Simulation summary

| formula | space group | system | method | remark | result | expt. |
|---|---|---|---|---|---|---|
| GaAlP2 | P-4m2 | - | PBE | - | density 3.157 g/cm³; mean distance to the nearest neighbour 2.382 Å; lattice constant a 3.895 Å; lattice constant c 5.501 Å; mean distance from the Ga site to its 4 nearest neighbours 2.388 Å | - |
| tetragonal AsF5 | I4/m | biaxially strained by +1.6% in the (001) plane | LDA | - | energy relative to the unstrained cell 0.530 meV/atom; mean in-plane stress, positive in tension 0.421 GPa | - |
| beta-Ag2Te | P21/c | - | PET-OMAD-S (machine-learned potential) | - | shear modulus (Hill average) 16.14 GPa; Young's modulus (Hill average) 44.79 GPa; Poisson's ratio (Hill average) 0.387; longitudinal speed of sound in a polycrystal 3.179 km/s; transverse speed of sound in a polycrystal 1.364 km/s; elastic Debye temperature 164.0 K | Debye temperature = 150 K (α, monoclinic, 80 K) |
| tetragonal BaCaTi2O6 | P4mm | - | PBEsol | without LO-TO splitting | highest zone-center phonon 804 cm-1 | - |
| In4Se3S | P3m1 | -1% biaxial strain in the (0001) plane | PBE+D3(BJ) | - | lattice constant a 3.955 Å; lattice constant c 16.73 Å; density 5.337 g/cm³; mean distance to the nearest neighbour 2.621 Å; shortest distance from Se to its first shell of neighbours 2.641 Å; longest distance from Se to its first shell of neighbours 2.645 Å | - |
| orthorhombic Ta2VRu3Si3 | Amm2 | - | SCAN | - | magnetic moment 0.19 μB/atom | - |
| tetragonal RuPtAgAl | P42/mmc | - | PET-OMat-S (machine-learned potential) | - | volume 15.2 Å³/atom | - |
| orthorhombic Na3MnP2 | Ibam | - | PBE | - | formation energy -0.38 eV/atom | - |
| tetragonal Cu2HfVO4 | P4/mmm | - | PBEsol | - | density 8.717 g/cm³; mean distance to the nearest neighbour 2.141 Å; lattice constant a 4.325 Å; lattice constant c 4.282 Å; mean distance from the Cu site to its 6 nearest neighbours 2.155 Å | - |
| tetragonal Y2Ti2O3S3 | P-4m2 | at a pressure of 2.5 GPa | PBE | - | calculated band gap 0.00 eV | - |
| tetragonal SrCa6Pb | P4/mmm | - | PBEsol | - | calculated band gap 0.00 eV | - |
| orthorhombic Co3GeSi2 | Cmmm | biaxially strained by -2% in the (010) plane | PBEsol | - | density of states within about 0.2 eV of the Fermi level 0.814 states/eV per atom; spin polarisation near the Fermi level -27.36 %; largest spin moment on one atom 0.360 μB; mean in-plane stress, positive in tension -4.677 GPa | - |
| hexagonal La2Ru6SiGe3 | P-6m2 | biaxially strained by -2.4% in the (0001) plane | PBE | doubtful | energy relative to the unstrained cell 16.67 meV/atom | - |
| monoclinic HfSnGeSiO8 | P2 | - | optB88-vdW | doubtful: it includes the strain energy of another functional's geometry | formation energy -2.57 eV/atom | - |
| monoclinic ordered TiSi0.875Ge0.125 | P2/m | under uniaxial strain of -2.4% in the [100] direction | PET-OMAD-S (machine-learned potential) | - | volume 14.2 Å³/atom | - |
| Pb4SSe3 | Pmm2 | - | GW (G₀W₀@PBEsol) | doubtful: the step to a band edge, which was taken from another method's bands, may not hold here | calculated band gap 0.48 eV | - |
| orthorhombic SrCl2 | Pnnm | at the lattice parameters of CaCl2 | r²SCAN | - | lowest optical phonon at the zone centre (negative if imaginary) -27.58 cm⁻¹ | - |
| tetragonal CaMn4Al8 | I4/mmm | - | PBE | - | largest spin moment on one atom 1.880 μB | - |
| trigonal GaAl2As3 | P3m1 | - | CHGNet 0.3.0 (machine-learned potential) | - | volume 23.6 Å³/atom | - |
| orthorhombic SbB2N3 | Fmm2 | - | rev-vdW-DF2 | - | density 4.543 g/cm³; mean distance to the nearest neighbour 1.561 Å; lattice constant a 6.133 Å; lattice constant b 8.758 Å; lattice constant c 5.047 Å; mean distance from the Sb site to its 3 nearest neighbours 2.176 Å | - |
| tetragonal TiNb3Co4 | P4/mmm | (001) in-plane biaxial strain of +2%, no out-of-plane cell relaxation | LDA | - | density of states within about 0.2 eV of the Fermi level 1.695 states/eV per atom; spin polarisation near the Fermi level -12.36 %; largest spin moment on one atom 0.623 μB | - |
| orthorhombic GaTaO4 | Cmc21 | - | LDA | - | electron effective mass 0.66 m_e | - |
| hexagonal CsBa2AsCl2 | P-6m2 | - | PBE | - | lattice constant a 4.663 Å; lattice constant c 12.63 Å; density 3.862 g/cm³; mean distance to the nearest neighbour 3.382 Å; shortest distance from Cs to its first shell of neighbours 3.505 Å; longest distance from Cs to its first shell of neighbours 3.505 Å | - |
| hexagonal NaAuTe | P63/mmc | uniaxial ε_[0001] = +1%, ε⊥ = 0 | PBE | - | lowest optical phonon at the zone centre (negative if imaginary) 15.02 cm⁻¹ | - |
| tetragonal Mo2CrC2 | P4/mbm | - | PBE | - | lattice constant a 5.900 Å; lattice constant c 2.936 Å | - |
| monoclinic WHfS2Se2 | Pm | at the lattice parameters of WMoS2Se2 | PBE+D3(BJ) | - | density of states within about 0.4 eV of the Fermi level 0.553 states/eV per atom | - |
| Ge3Si7 | Imm2 | - | PBE | - | volume 21.4 Å³/atom | - |
| Li2TaNbO6 | R3 | at 4 GPa | r²SCAN+rVV10 | doubtful | electron effective mass 1.16 m_e | - |
| ε-Ti2N | P42/mnm | - | LDA | - | density of states within about 0.2 eV of the Fermi level 0.470 states/eV per atom | - |
| ScGe2SbSe5 | P3m1 | - | rev-vdW-DF2 | - | volume 24.1 Å³/atom | - |
| hexagonal TaNbCo3Ga | P-6m2 | - | PBE | - | lattice constant a 4.906 Å; lattice constant c 7.671 Å; density 10.81 g/cm³; mean distance to the nearest neighbour 2.500 Å; shortest distance from Ga to its first shell of neighbours 2.413 Å; longest distance from Ga to its first shell of neighbours 2.417 Å | - |
| cubic PbRuO3 | Pm-3m | at a pressure of 2.5 GPa | r²SCAN | - | density of states at the Fermi level 0.257 states/eV per atom; spin polarisation near the Fermi level -56.77 %; largest spin moment on one atom 1.192 μB | - |